Q: What does DFT (PBEsol) give for the (110) surface of CuInAl (space group Fmmm) (8.8 Å film)?
A: The work function φ is 4.0 eV.

Q: What does DFT (PBEsol) give for a (001) slab of palladium diphosphide (space group C2/c, #15) (5.0 Å film)?
A: The work function φ is 5.1 eV.

Q: What does DFT-LDA give for a (010) slab of TiTaGe2 (space group Amm2, #38) (4.5 Å film)?
A: The work function φ is 3.8 eV.

Task: estimate the DFT (PBE) result for a (100) slab of TiGaSb (space group Fdd2, #43) (5.3 Å film).
Answer: work function φ 4.4 eV